First-principles data

Pt4Zn3Si3 [P2/m] / DFT-PBE / mean first-shell distance ⟨R⟩ for the Si site 2.725 Å